| formula | symmetry | method | remark | N(E) within ~0.4 eV of EF [states/eV per atom] |
|---|---|---|---|---|
| cubic NaIn3 | Pm-3m, cubic | r2SCAN+D3(BJ)-ATM | doubtful | 0.366 |